First-principles data

trigonal Fe2Co2PtNi(10-10) (P-3m1, No. 164), d_slab = 14.0 Å
functional: hybrid DFT (HSE06)
remark: doubtful: the cells may be in different spin or electronic states, so their differences needn't come from the stated change
magnetic moment: 1.94 Bohr magnetons per atom

monoclinic Fe3Pt2Ni (C2/m, No. 12)
functional: DFT (r2SCAN)
magnetic moment: 1.75 Bohr magnetons per atom

hexagonal Mn2Co2SiGe (P-6m2, No. 187)
functional: vdW-DF2
magnetic moment: 0.81 Bohr magnetons per atom

Rb2MoCl4Br2 (I4/mmm)
functional: DFT-LDA
magnetic moment: 0.22 Bohr magnetons per atom